Calculated properties

r²SCAN+rVV10 run on Rb2BaGeTe4 (space group P1) finished: cell volume per atom = 39.5 Å3/atom